First-principles data

Q: What does HSE06 on r2SCAN geometries give for an O atom (neighbours Ga at 1.83 Å (which has 5 O), Zn at 2.03 Å (4 O), In at 2.14 Å (6 O), In at 2.25 Å (5 O); 3.19 Å from the defect) at an O vacancy (charge 0; the missing O was bonded to 2 In and 1 Ga; nearest metals Ga at 1.6 Å, In at 1.8 Å, In at 2.4 Å, Ga at 3.3 Å and Zn at 3.4 Å) in a-InGaZnO4 cooled at a rate of 3 × 10¹² K/s (remark: such values missed their lab check; a learned potential made the glass)?
A: The ¹⁷O NMR quadrupolar coupling parameter C_Q is -2.72 MHz and the η (EFG) is 0.62.